First-principles data

## Ni3Cu (P4/mmm)
DFT-PBEsol results
density of states within about 0.2 eV of the Fermi level: 1.328 states/eV per atom
mean Fermi velocity: 2.307 10⁵ m/s
spin polarisation near the Fermi level: -72.25 %
largest spin moment on one atom: 0.637 μB

## PdAu4Al (Amm2), (010) surface, 4.0 Å film
DFT-PBEsol results
remark: doubtful
density of states within about 0.2 eV of the Fermi level: 0.477 states/eV per atom

## SrAgIn2 (R-3m), (11-20) slab, d_slab = 4.7 Å
optPBE-vdW results
density of states within about 0.2 eV of the Fermi level: 1.038 states/eV per atom

## MnSnSe4 (C2/m), two-dimensional structure, 1-layer-thick film
DFT (LDA) results
density of states within about 0.2 eV of the Fermi level: 0.290 states/eV per atom
spin polarisation near the Fermi level: -28.18 %
largest spin moment on one atom: 2.747 μB

## Mn5FeCo4 (P4/mmm)
DFT-r2SCAN results
remark: doubtful
density of states within about 0.2 eV of the Fermi level: 0.683 states/eV per atom
spin polarisation near the Fermi level: 83.39 %
largest spin moment on one atom: 3.252 μB

## V4Ni2P3, (010) film, about 10 Å thick ({10-10} on the underlying hexagonal axes), with W for the outermost V
DFT-HSE06 results
density of states within about 0.2 eV of the Fermi level: 0.361 states/eV per atom

## FeNb2S6 (C2/m), two-dimensional structure, 2 layers thick
DFT-r2SCAN results
density of states within about 0.2 eV of the Fermi level: 0.182 states/eV per atom
spin polarisation near the Fermi level: -14.00 %
largest spin moment on one atom: 2.524 μB

## SrAgBi (R-3m), (11-20) surface, 5.0 Å film
DFT-PBEsol results
density of states within about 0.2 eV of the Fermi level: 0.131 states/eV per atom

## SrZn3 (R-3m), (11-20) surface, 8.6 Å film
DFT (LDA) results
density of states within about 0.2 eV of the Fermi level: 0.500 states/eV per atom

## Sr3Ti2O6 (I4/mmm), (101) slab, d_slab = 7.6 Å
AM05 results
density of states within about 0.2 eV of the Fermi level: 0.522 states/eV per atom

## Mg8Au3Sn2 (Cmmm), (010) slab, d_slab = 6.8 Å
optB88-vdW results
density of states within about 0.2 eV of the Fermi level: 0.405 states/eV per atom

## Fe2Pt3 (Fdd2), (100) slab, d_slab = 6.9 Å
DFT-HSE06 results
density of states within about 0.2 eV of the Fermi level: 0.259 states/eV per atom
spin polarisation near the Fermi level: -25.19 %
largest spin moment on one atom: 3.705 μB

## In4Bi (C2/m), (001) slab, d_slab = 16.5 Å
DFT-HSE06 results
remark: doubtful
density of states within about 0.2 eV of the Fermi level: 0.405 states/eV per atom

## CsVS3 (P-1)
DFT-PBEsol results
density of states within about 0.2 eV of the Fermi level: 0.386 states/eV per atom
spin polarisation near the Fermi level: -36.90 %
largest spin moment on one atom: 0.397 μB

## V4W5 (C2/m), (001) slab, d_slab = 19.5 Å
DFT-r2SCAN results
density of states within about 0.2 eV of the Fermi level: 0.772 states/eV per atom

## TaMn2Ge (Fm-3m), (110) slab, d_slab = 10.4 Å
DFT (LDA) results
density of states within about 0.2 eV of the Fermi level: 0.867 states/eV per atom
spin polarisation near the Fermi level: -38.08 %
largest spin moment on one atom: 2.730 μB